RPBE//rev-vdW-DF2 gives CH3C(CH)O adsorbed on Cu(111) (remark: the same calculation in rev-vdW-DF2 missed its lab check) a ΔE_form with CH4, H2O and H2 gases as the energy reference of 4.68 eV. HISS predicts that the O-site Cl dopant in amorphous InGaZnO (In/Ga/Zn = 1/4/1) (EF = EC, μ = ½E(Cl2) and ½E(O2), site with original d(O–Ga) = 1.82 Å, d(O–Zn) = 1.96 Å, d(O–In) = 2.08 Å) (remark: a learned potential made the glass; not checked against measurements; one site in one model; includes a lasting rearrangement of the glass) has a formation energy at charge -1 of 3.18 eV. HISS predicts that the O-site F dopant in amorphous InGaZnO (In/Ga/Zn = 2/1/2) (fourfold-coordinated O site, originally 1.88 Å from Zn, 2.07 Å from Ga, 2.16 and 2.34 Å from two In, Fermi level at the bottom of the conduction band, ½F2 and ½O2 as references) (remark: a learned potential made the glass; not checked against measurements; one site in one model) has a formation energy at charge +1 of -0.83 eV and a formation energy at charge -1 of -0.40 eV. rev-vdW-DF2 predicts that Al(CH3)3Cl/Al3Ti(110) (Al-terminated) (remark: this method missed its lab check) has a formation energy referenced to solid Al and gas-phase CH4, HCl and H2 of -0.09 eV. HISS gives O-vacancy defect near the interface of an amorphous ZrO2 film on amorphous Al2O3 (z = 0.3 Å into a-Al2O3 (z = 0 at interface 2), bonding neighbors: 1 Al, 2 Zr, EF = 0 at the a-ZrO2 VBM, O2 molecules as chemical potential reference) (remark: one site in one model; not checked against measurements) a formation energy of the defect with charge q = +1 of 2.51 eV and a formation energy of the defect with charge q = 0 of 6.55 eV. RPBE//rev-vdW-DF2 predicts that CCH2OH adsorbed on Ir(111) (remark: the same calculation in rev-vdW-DF2 missed its lab check) has a ΔE_form with CH4, H2O and H2 gases as the energy reference of 2.53 eV. HSE06 predicts that H_i near the a-Hf0.5Zr0.5O2/a-SiO2 interface (d = 1.3 Å from interface 1 into a-SiO2, bonding: 1 O (q = +1), 1 Si (q = -1), EF = VBM of a-Hf0.5Zr0.5O2, reference: molecular H2) (remark: one site in one model; not checked against measurements) has a formation energy of the defect with charge q = +1 of -3.30 eV. r2SCAN+rVV10//rev-vdW-DF2 predicts that CCHCH(O)CHCHC/Ru(10-15) (remark: the same calculation in rev-vdW-DF2 missed its lab check) has a ΔE_form with CH4, H2O and H2 gases as the energy reference of 6.10 eV. HISS predicts that a near-interface hydrogen interstitial in Al2O3/4H-SiC(0001) (2.0 Å into the amorphous Al2O3 from interface 1, the Si face, (0001), of 4H-SiC against Al2O3, bonded to 1 O at charge +1, bonded to 2 Al at charge -1, Fermi level at the VBM of 4H-SiC, against H2 molecules) (remark: one site in one model; not checked against measurements) has a formation energy of the defect with charge q = +1 of -1.72 eV and a formation energy of the defect with charge q = -1 of 3.76 eV. r2SCAN gives Cl interstitial in amorphous InGaZnO4 (at a site where it rests at charge -1 as a chloride ion, with Cl bonded to In at 2.47 Å, In at 2.68 Å, Zn at 2.70 Å, In at 2.82 Å, Fermi level at the conduction band minimum, against ½Cl2) (remark: a learned potential made the glass; not checked against measurements; one site in one model) a formation energy at charge -1 of -0.67 eV. r2SCAN+rVV10//rev-vdW-DF2 gives CH3CH(C)NC(CH3)O/Co(0001) (remark: the same calculation in rev-vdW-DF2 missed its lab check) a formation energy relative to CH4(g), NH3(g), H2O(g) and H2(g) of 5.56 eV. RPBE//rev-vdW-DF2 predicts that TaNI4* on the N-terminated ε-TaN(10-11) surface (remark: the same calculation in rev-vdW-DF2 missed its lab check) has a formation energy referenced to solid Ta and gas-phase HI, NH3 and H2 of -6.58 eV. RPBE//rev-vdW-DF2 predicts that CHC adsorbed on Ni-terminated δ-Ni2Si(100) (axes b < a < c) (remark: the same calculation in rev-vdW-DF2 missed its lab check) has a ΔE_form (ref. CH4(g) and H2(g)) of 3.79 eV. RPBE//rev-vdW-DF2 gives W(CH)/W(110) (remark: the same calculation in rev-vdW-DF2 missed its lab check) a formation energy E_f with respect to solid tungsten and gaseous CH4 and H2 of 1.85 eV. optB88-vdW//rev-vdW-DF2 predicts that Ti(CH3CH(CH2)CH3)(N(CH3)2)2Cl adsorbed on Al-terminated γ-TiAl(110) (remark: the same calculation in rev-vdW-DF2 missed its lab check) has a ΔE_form, energy zero set by solid Ti and CH4, NH3, HCl and H2 gases of 1.57 eV. r2SCAN predicts that O interstitial in amorphous In2O3 (at a site where it rests at charge 0 as a peroxide ion, with O bonded to In at 2.17 Å, In at 2.46 Å, In at 2.46 Å, and O bonded to In at 2.12 Å, In at 2.22 Å, Fermi level at the conduction band minimum, against ½O2) (remark: a learned potential made the glass; not checked against measurements, and a related check on crystals missed; a single hole may be bound too weakly; one site in one model; includes a lasting rearrangement of the glass) has a formation energy at charge -1 of 0.57 eV.